DFT results

At the r2SCAN+D3(BJ) level, Sc3Sb (Pm-3n) shows a DOS within ~0.2 eV of EF of 1.140 states/eV per atom.
According to HISS, Nb3Mo3SnGe (R3) has a calculated band gap of 0.00 eV.
According to HISS, SrZnSi (P63/mmc) has a wavenumber of the lowest-lying optical phonon at the Brillouin zone centre (negative if imaginary) of 91.44 1/cm.
At the r²SCAN level, Ga3AlBP5 (R3m) (-0.75% uniaxial strain along [11-20]) shows an E(ε) − E(0) of 0.487 meV atom⁻¹ and a uniaxial tensile stress (negative in compression) of -1.125 GPa.
According to revTPSS, YNi4Cu (F-43m) (remark: doubtful: it includes the strain energy of another functional's geometry) has a formation enthalpy of -0.24 eV/atom.
At the GGA-PBEsol level, FeRh4Ge3 (P4/mmm) shows a DOS within ~0.2 eV of EF of 0.911 states/eV per atom, an electron spin polarization in an energy window around EF of -38.48 % and a highest spin moment of any atom of 3.051 μB.
At the r²SCAN level, Ca2Mg2PAsI2 (P2/m) shows a bulk modulus K of 36 GPa.
According to MACE-MPA-0 (machine-learned potential), La4Pd3O8 (I4/mmm) (+0.8% biaxial strain in the (001) plane) has an E(ε) − E(0) of 2.141 meV atom⁻¹ and a direction-averaged in-plane stress σip (positive for tension) of 2.839 GPa.
At the r2SCAN+rVV10 level, NaSnAs (P63mc) shows a formation enthalpy of -0.42 eV/atom.
At the rVV10 level, IO2F (Cc) shows a formation enthalpy of -0.86 eV/atom.
According to GGA-PBEsol, Ag2SOH2 (Pmn21) has a wavenumber of the lowest-lying optical phonon at the Brillouin zone centre (negative if imaginary) of 22.78 1/cm.
At the vdW-DF-C09 level, CaCu4Tl (F-43m) shows a DOS within ~0.2 eV of EF of 0.475 states/eV per atom, a shear modulus (VRH average) of 44.84 GPa, a Young's modulus (Voigt–Reuss–Hill average) of 116.8 GPa, an elastic constant C11 of 146.6 GPa, an elastic constant C12 of 74.51 GPa and an elastic constant C44 of 51.90 GPa.
At the Hartree-Fock+SOC level, Hg2SnSiAs4 (I-4) (+1% biaxial strain in the (001) plane) shows an E(ε) − E(0) of 1.573 meV atom⁻¹ and a direction-averaged in-plane stress σip (positive for tension) of 0.968 GPa.
At the GGA-PBEsol level, Ga2In3N5 (R3m) shows a cell volume per atom of 13.8 Å^3/atom.
According to GGA-PBEsol, Mg2Zn3Al (R-3m) (+1.6% biaxial strain in the (0001) plane, other dimensions held) has a DOS within ~0.2 eV of EF of 0.329 states/eV per atom, an E(ε) − E(0) of 4.069 meV atom⁻¹ and a direction-averaged in-plane stress σip (positive for tension) of 2.346 GPa.
At the r2SCAN+rVV10 level, CsSbO2 (C2/c) (remark: doubtful: it includes the strain energy of another functional's geometry) shows a formation enthalpy of -1.72 eV/atom.
At the r²SCAN level, Ba2BiTaO6 (C2/m) (+2% uniaxial strain along [001]) (remark: without LO-TO splitting) shows a highest-frequency Γ mode without LO–TO splitting of 765 1/cm.
According to HSE, PtSn4 (Ccce) has a formation enthalpy of -0.30 eV/atom.
According to optPBE-vdW, Cd2ZnSeTe2 (C222) has a DOS within ~0.2 eV of EF of 0.032 states/eV per atom.
At the r2SCAN+D3(BJ) level, Rb2NbSeCl5 (I4mm) (at 2 GPa) shows a cell volume per atom of 25.9 Å^3/atom.
According to r²SCAN, NaCdClBr2 (P21/m) has a calculated band gap of 3.79 eV.
At the PET-OMAD-S (machine-learned potential) level, Ag2Si (Immm) shows a cell volume per atom of 16.0 Å^3/atom.
According to GGA-PBEsol, GaZn5 (P-6m2) has a DOS within ~0.2 eV of EF of 0.240 states/eV per atom, a free-carrier plasma energy averaged over all directions of 8.619 eV, a ħω_p,ab of 8.314 eV, an intraband plasma frequency ωp (E ∥ c) of 9.199 eV, a direction-averaged ρλ of 8.882 10⁻¹⁶ Ω m² and a basal-plane resistivity scaling figure of merit (ρ0λ) of 9.099 10⁻¹⁶ Ω m².
At the AM05 level, Ac4N2Se3 (C2/m) (remark: doubtful) shows a harmonic mean of the directional hole effective masses of 1.287 m0.